First-principles data

| compound | space group | theory | result |
|---|---|---|---|
| ScTiIr | P-62m | PET-MAD-S 1.6 (machine-learned potential) | average volume per atom 18.0 Å³ per atom |
| tetragonal Fe₃Co₃Ni | I4mm | PET-OMat-S (machine-learned potential) | lowest optical-branch frequency at the BZ center (negative for an imaginary mode) 69.52 cm-1 |